{"formula": "tetragonal Sr2Ca2Bi2S", "sg": "No. 139", "xc": "GGA-PBEsol", "energy of formation [eV/atom]": -1.31}
{"formula": "orthorhombic ZrClBr2", "sg": "No. 63", "xc": "r2SCAN+D3(BJ)", "energy of formation [eV/atom]": -1.89}
{"formula": "tetragonal MgPtIn4", "sg": "No. 140", "xc": "MACE-MPA-0 (machine-learned potential)", "energy of formation [eV/atom]": -0.30}
{"formula": "tetragonal SrPtGa3", "sg": "No. 107", "xc": "MS0", "remark": "doubtful: it includes the strain energy of another functional's geometry", "energy of formation [eV/atom]": -0.73}
{"formula": "V2S3", "sg": "R-3c", "xc": "HSE", "remark": "doubtful: it includes the strain energy of another functional's geometry", "energy of formation [eV/atom]": -0.97}
{"formula": "monoclinic CaZn3Ge2", "sg": "No. 12", "xc": "r2SCAN-L", "remark": "doubtful: it includes the strain energy of another functional's geometry", "energy of formation [eV/atom]": -0.23}
{"formula": "orthorhombic Cd3HgS4", "sg": "No. 38", "xc": "PBEsol+D3", "remark": "doubtful: it includes the strain energy of another functional's geometry", "energy of formation [eV/atom]": -0.57}
{"formula": "NaAgZnCdIn2S6", "sg": "Pm", "xc": "r²SCAN", "energy of formation [eV/atom]": -0.82}
{"formula": "tetragonal LuCuCoP2", "sg": "No. 119", "xc": "GGA-PBEsol", "energy of formation [eV/atom]": -0.84}
{"formula": "orthorhombic Fe4NiAl3", "sg": "No. 65", "xc": "GGA-PBEsol", "energy of formation [eV/atom]": -0.21}
{"formula": "Cd4HgSeTe4", "sg": "Cm", "xc": "MACE-MPA-0 (machine-learned potential)", "energy of formation [eV/atom]": -0.45}
{"formula": "Ta8Pd", "sg": "I4/mmm", "xc": "PET-OMat-S (machine-learned potential)", "energy of formation [eV/atom]": -0.09}
{"formula": "NbPb2", "sg": "Fddd", "xc": "PET-MAD-S 1.6 (machine-learned potential)", "energy of formation [eV/atom]": 0.10}
{"formula": "cubic RhCo3", "sg": "No. 221", "xc": "HSE", "remark": "doubtful: it includes the strain energy of another functional's geometry", "energy of formation [eV/atom]": -0.19}
{"formula": "orthorhombic Ca2CdSb2", "sg": "No. 62", "xc": "r2SCAN+rVV10", "remark": "doubtful: it includes the strain energy of another functional's geometry", "energy of formation [eV/atom]": -0.95}
{"formula": "tetragonal RuSn2", "sg": "No. 140", "xc": "r2SCAN+rVV10", "energy of formation [eV/atom]": -0.14}